First-principles data

Calculations on S on C's site in 4H-SiC (space group P63mc) (on the hexagonal site of C, net spin 1 μB at charge +1 and 0 μB at charge 0) with r²SCAN (remark: such values missed their lab check) yield an emission linewidth at 0 K for hole capture by the 0 charge state of 0.47 eV. Calculations on a complex of Sn at a substitutional site and Pt at a substitutional site (Sn$_\text{Si}$–Pt$_\text{Si}$) in diamond cubic Si (space group Fd$\bar{3}$m) (net magnetization 1 μB (q = +1), 0 μB (q = 0)) with HSE (remark: the spin is unsure; such values missed their lab check) yield a full width at half maximum of the emission band at 0 K for electron capture at charge +1 of 0.12 eV and an emission linewidth at 0 K for hole capture by the 0 charge state of 0.10 eV. With HISS, we obtain for Te incorporated on the O sublattice (Te$_\text{O}$) in m-HfO$_{2}$ (O site, CN = 3 (Hf), d$_{avg}$ = 2.08 Å, M = 0 μB (q = 0), 1 μB (q = -1)) (remark: the host also self-traps holes; such values missed their lab check) an emission linewidth at 0 K for hole capture by the -1 charge state of 0.51 eV. Calculations on Y incorporated on the Si sublattice (Y$_\text{Si}$) in β-Si$_{3}$N$_{4}$ (net magnetization 2 μB (q = +1), 1 μB (q = 0)) with DD-r2SCAN (remark: it has rearranged away from the named sites; such values missed their lab check) yield a full width at half maximum of the emission band at 0 K for electron capture at charge +1 of 0.66 eV.